Simulation summary

Q: What does B3LYP give for mullite-type Mn2BiO5?
A: The C33 is 271 GPa, the C44 is 75.0 GPa and the C66 is 68.2 GPa.

Q: What does HSEsol give for LiN3 (C2/m)?
A: The C33 is 151 GPa, the C44 is 4.7 GPa and the C66 is 20.8 GPa.

Q: What does optB88-vdW give for rock-salt SnTe (Fm-3m)?
A: The C33 is 120 GPa, the C44 is 16.2 GPa and the C66 is 16.2 GPa.
In the lab, it shows a C44 of 11.33 GPa (rock salt, 300 K).

Task: estimate the rev-vdW-DF2 result for CoSb3 (Im-3).
Answer: C33 188 GPa, C44 50.2 GPa and C66 50.2 GPa